Simulation summary

bare Co(0001) surface, ordered monolayer of the phosphonic acid C12H27O3P (R-PO(OH)2 → RPO3H* + ½ H2, R = dodecyl)
functional: BEEF-vdW on rev-vdW-DF2 geometries
remark: this kind of calculation missed its lab check
molecular areal density of lowest energy per molecule (candidates 3.17, 3.81 and 4.76): 4.76 molecules/nm²